Calculated properties

crystal & space group & theory & V_zz at the Cs nucleus [×10²¹ V/m²] & V_zz at the Li nucleus [×10²¹ V/m²] & η of the EFG at Li & magnitude of the Li quadrupole coupling constant [MHz] & highest nuclear quadrupole resonance frequency of lithium [MHz] & V_zz at the Pb nucleus [×10²¹ V/m²] \\
\hline
CsLi3Pb4Cl12 & Im-3 & r2SCAN+rVV10 & 0.00 & 0.21 & 0.10 & 0.203 & 0.102 & 2.29 \\